- monoclinic In$_{2}$GaSe$_{2}$S (Cm): PBE+D3(BJ) shortest In nearest-neighbour distance 2.537 angstrom, distance from indium to the furthest atom in its first coordination sphere 2.764 angstrom